When the (10-11) surface of Zr2ZnAl3 (R-3m) is calculated with r²SCAN, the surface formation energy is 1.76 J/m2.
We ran r²SCAN on AlSiCN (Pmc21) and found that its magnetic moment is 0.00 μB/atom.
When a (110)-oriented surface of pyrochlore gadolinium titanate is calculated with RPBE, the E<sub>ads</sub>(O) from RPBE is 2.51 eV.
When a (001)-oriented surface of Ca<sub>2</sub>Cu (Pnma, orthorhombic) is calculated with optB88-vdW, the surface formation energy is 0.47 J/m2.